Simulation summary

Within r²SCAN, the yttrium titanium oxide Y2Ti4O11 in C2/c, monoclinic (at T = 300 K) is found to have a percentage ratio of third-order to harmonic forces under classical thermal sampling of 14, a 4ph percentage of the scattering rate of heat-carrying modes of 14 and a coherence contribution to lattice thermal conductivity in percent of 31.

rock-salt lead telluride (at T = 300 K) was studied in r²SCAN+rVV10, where its percentage ratio of third-order to harmonic forces under classical thermal sampling equals 26, its 4ph percentage of the scattering rate of heat-carrying modes equals 20 and its coherence contribution to lattice thermal conductivity in percent equals 5.

MoTeSe in R3m, rhombohedral (at T = 300 K) was studied in r²SCAN+rVV10, where its percentage ratio of third-order to harmonic forces under classical thermal sampling equals 13, its 4ph percentage of the scattering rate of heat-carrying modes equals 2 and its coherence contribution to lattice thermal conductivity in percent equals 0.00.

Within r²SCAN+rVV10, Sb2AsSe2 in C2/m (at 600 K) is found to have a percentage ratio of third-order to harmonic forces under classical thermal sampling of 25, a 4ph percentage of the scattering rate of heat-carrying modes of 21 and a coherence contribution to lattice thermal conductivity in percent of 16.